{"formula": "a-InGaZnO4 (low density, 5.24 g/cc)", "case": "O atom (bonded to 1 Ga and 2 Zn; 3.31 Å from the defect) at an O vacancy (charge +2; the missing O was bonded to 1 In and 2 Zn; nearest metals Zn at 2.2 Å, In at 2.4 Å, Zn at 3.0 Å, Ga at 3.1 Å and Ga at 3.2 Å)", "xc": "HSE06 on r2SCAN geometries", "remark": "such values missed their lab check; a learned potential made the glass", "C_Q (e²qQ/h) of ¹⁷O [MHz]": 5.77}
{"formula": "Mo3Al", "sg": "Pm-3n", "case": "free-standing 0.6 nm diameter [111] nanowire, 16 atoms per repeat, as Al4Mo12", "xc": "PBEsol on rescaled r2SCAN geometries", "remark": "functionals differ widely on its moments; its moments gain little, and may vanish with more k-points", "g(E_F), electronic density of states per atom at the Fermi level [states/(eV atom)]": 0.837}
{"formula": "Si3Ge (P-4m2) with a substitutional Ga concentration of 3.8×10²⁰/cm³ (1.04% of Si lattice sites)", "case": "ordered alloy, periodic array of neutral dopants, site beside 2 Si and 2 Ge, at the undoped r2SCAN lattice, site symmetry mm2, no spin-orbit coupling", "xc": "r2SCAN", "remark": "not checked against measurements; another form is close in energy, and other methods may prefer it", "hole Fermi energy E_v − E_F of the undoped host at equal hole density in the rigid-band approximation [eV]": 0.187, "Fermi-level density of states N(E_F) for the same number of holes in rigid host bands [per eV per cm³]": 3.4e+21}
{"formula": "bare TiN(100)", "case": "reaction [C2H5O]* + Ru(tmm)(CO)3 → [C2H5O]Ru(tmm)(CO)2* + CO (Ru(tmm)(CO)3 = tricarbonyl(trimethylenemethane)ruthenium) at a full inhibitor layer of ethanol (bound by EtOH → C2H5O* + ½ H2; 6.7 per nm²), 1.78 nm² cell", "xc": "r2SCAN+rVV10", "remark": "not checked against measurements; from a constrained structure, not a true saddle; its electronic state is in doubt", "reaction barrier from the adsorbed state [eV]": 5.25}